Computed values

Formula & System & Functional & Remark & Core-level S 2p3/2 binding-energy shift (relative to S bonded to H and C in gaseous MeSH, after adding the adsorbate-free surface's work function) [eV] \\
\hline
Ru(0001), with a quarter layer of O in hcp hollows (2×2) & S atom (bonded to H and C, and to Ru of the surface; donating an H bond to O) of intact adsorbed MeSH, coverage 0.99 per nm² & PBEsol ΔSCF on r2SCAN+rVV10 geometries & not checked against measurements & -0.79 \\